Computed values

Be<sub>3</sub>BN<sub>3</sub> (#173), H interstitial
functional: the study of a defect in DD-RSH-CAM (on r²SCAN+rVV10's structures)
DD-RSH-CAM donor level of H<sub>i</sub> below the conduction band minimum: 2.25 eV
acceptor charge transition level (CTL) of the defect above E<sub>V</sub> in DD-RSH-CAM: 3.89 eV
distance of the deepest charge transition level from the closer band edge, calculated with DD-RSH-CAM: 2.25 eV